a-InZnO (In:Zn = 2:1), In atom (bonded to 5 O; 3.45 Å from the defect) at an O vacancy (charge +2; the missing O was bonded to 1 In and 3 Zn; nearest metals Zn at 1.8 Å, Zn at 2.0 Å, In at 2.7 Å, Zn at 2.7 Å and In at 3.3 Å) by HSE06 on r2SCAN geometries (remark: such values missed their lab check, which had only other elements; a learned potential made the glass) => ¹¹⁵In C_Q -193 MHz
step HCOOH* → HCO* + OH* on the (110) surface of molybdenum precovered with 2.3 (Cp) per nm², periodic surface cell of 1.75 square nanometres by rev-vdW-DF2 (remark: not checked against measurements) => ΔEr (each adsorbed species calculated separately) -1.28 eV
H₃O⁺-promoted hydrolysis of the Si–N bond of the Si3N4 model cluster Si(NHSiH₃)(NH₂)₂-NH₂ in water, 3 additional explicit water molecules, 1 M etchant, associative mechanism by ωB97M-V/C-PCM//B3LYP-D4 (remark: this method missed its lab check) => Gibbs energy of activation Δ‡G for TS1 measured from the isolated reactants (formation of the Si-O bond, 25 °C) -11.0 kJ mol⁻¹, ΔG(INT1, adduct) at 25 °C relative to separated reactants -21.8 kJ mol⁻¹, second-intermediate free energy referenced to the free reactants (adduct, 25 °C) -8.3 kJ mol⁻¹, relative Gibbs energy of intermediate 3 (adduct, 25 °C, separated reactants = 0) 2.8 kJ mol⁻¹, relative Gibbs energy of intermediate 4 (adduct, 25 °C, separated reactants taken as zero) -76.0 kJ mol⁻¹
B on Si's site with added H near the interface of pseudomorphic Si0.75Ge0.25 on Si(001), d_int = 7.6 Å (in Si₀.₇₅Ge₀.₂₅, from interface #1) by HSE06 (remark: one site in one model; one charge is only metastable; the passivant doesn't stay bonded at the defect; this method missed its lab check) => Et − Ev (0/-1), Si₀.₇₅Ge₀.₂₅ 1.69 eV, Et − Ev (0/-2), Si₀.₇₅Ge₀.₂₅ 1.05 eV
Ru in P6₃/mmc, #194, interstitial H paired with interstitial O, supercell: 96 sites, separation: 4.14 Å, shared host neighbors: none, Ru neighbors: 6 for H, 4 for O by r2SCAN (remark: not checked against measurements) => pair binding energy (positive when binding is favorable) -0.004 eV
gaseous SiMe2(SMe), name: (methanethiolato)dimethylsilicon by binary-encounter-Bethe (BEB) theory on G0W0 levels//ωB97X-D3(BJ) (remark: not checked against measurements) => electron energy at the peak of the ionisation cross section 64 eV
BN in F4̄3m, #216, Au interstitial by r2SCAN (remark: the guest may have taken a host atom's site) => closest gold–nitrogen distance, charge state +2 1.92 Å, closest gold–nitrogen distance, charge state +1 1.95 Å, closest gold–nitrogen distance, charge state -1 1.93 Å
H-terminated Ge(100)-(2×1) (one H per dimer atom), etch step (*Ge)2(*GeH)GeF + HCl(g) → (*Ge)2GeClF + *GeH2 (HCl breaking the Ge-Ge dimer bond), lateral cell size: 1.28 nm² by transition-state theory on HSE06-D3(BJ)//r2SCAN+rVV10 (remark: r2SCAN+rVV10 missed its lab check on barriers) => log10 of the rate constant in s⁻¹ for reaction from the adsorbed state at 25 °C -12.9, log10 of the rate constant in s⁻¹ for reaction from the adsorbed state at 250 °C -1.8, log10 of the rate constant in s⁻¹ for reaction from the adsorbed state at 600 °C 4.1
adsorbate-free Al (111) facet, adsorbed product of the step TaCl5 → TaCl4* + Cl*, adsorbate coverage of 0.91 per nm² by r2SCAN on r2SCAN+rVV10 geometries (remark: the product may have lower forms) => Φ (with adsorbate) 4.98 eV
borophosphosilicate glass with three B and two P to 14 Si (modelled as Si28B6P4O75), reaction P=O + HCl → P(Cl)-OH of one molecule with one P=O bond, at one 1.45 Å bond picked for a low transition state, with the attacked P bonded to 4 O, and the double bond's O to 1 P, in the product by r2SCAN+rVV10 (remark: the glass is a bond-switching model) => attacked-P Bader charge 3.61 e, QTAIM charge of the double-bond oxygen atom -1.40 e, Bader effective charge of the Cl atom originating from the molecule -0.59 e, partial charge (Bader) on the transferred H 0.66 e
amorphous In-Ga-Zn-O (In:Ga:Zn = 2:3:1), O atom (neighbours Ga at 1.82 Å (which has 4 O), Ga at 1.87 Å (4 O), Ga at 2.00 Å (4 O); 2.47 Å from the defect) at an O vacancy holding one H (charge -1; as H on metal; the missing O was bonded to 1 In, 2 Ga and 1 Zn; nearest metals In at 1.6 Å, Ga at 2.0 Å, Ga at 2.1 Å, Zn at 2.7 Å and Ga at 3.5 Å) by HSE06 ΔSCF on r2SCAN geometries (remark: not checked against measurements; a learned potential made the glass; it may ionize in a larger cell; metals trap two of the electrons, and in HSE06 such forms are almost never as stable as charge +1; without the cell's charged background, about 0.2 eV higher per unit of positive charge) => oxygen 1s core-level binding energy minus its mean value in the film without defects 0.33 eV
the reaction Al(CH3)3* → Al(CH3)2* + CH3* on Rh(111) precovered with 1.3 hfac per nm², 1.57 nm² cell, hfac: hexafluoroacetylacetonate by RPBE//rev-vdW-DF2 => ETS relative to the gas-phase reactant -0.69 eV
Si(001)-2×1 with H termination, reaction CH3(g) + H* → CH4(g) (abstraction by a radical) at a surface Ge atom next to Ge, computational cell spanning 2.36 nm^2 by RPBE//r2SCAN+rVV10 (remark: r2SCAN+rVV10 missed its lab check on barriers) => activation energy Ea measured from the adsorbed state -0.07 eV, transition state energy ETS referenced to the non-interacting reactants 0.06 eV, Ea,rev (from adsorbed products) 1.60 eV, largest energy rise from any state to any later state along the reaction coordinate, including product desorption 0.12 eV
Si₂Ti in Cmcm, #63, C49 phase (a < c < b setting), shear on the (001) plane in the [100] direction, remaining stress components relaxed to zero by r2SCAN => lowest phonon frequency at 10.5% shear strain (small-supercell wavevectors, translational modes excluded, negative if imaginary) 4.23 THz, lowest phonon frequency at 14% shear strain (small-supercell wavevectors, translational modes excluded, negative if imaginary) 3.55 THz
AlCV₂ in P6₃/mmc, #194, vacancy-mediated Ni diffusion, substituting for Al, as a complex with a vacant Al site by optB86b-vdW on r2SCAN geometries (remark: not checked against measurements; activation energies built on it missed their lab check) => activation energy for migration within the (001) plane 0.80 eV, energy of the highest solute–vacancy exchange transition state above the lowest-energy solute–vacancy pair 0.80 eV
Mo diffusion along the coincidence interface of Ru(0001) with Si-terminated 3C-SiC(111), matched at 4:3 surface cells, rotated by 30°, SiC strained by 1.4% and 1.4% by RPBE (remark: the same calculation in r2SCAN missed its lab check; an idealized interface) => migration energy of the Mo–vacancy pair on Ru sites along [21̄1̄0] 2.24 eV, migration energy of the Mo–vacancy pair on Ru sites along [011̄0] 2.24 eV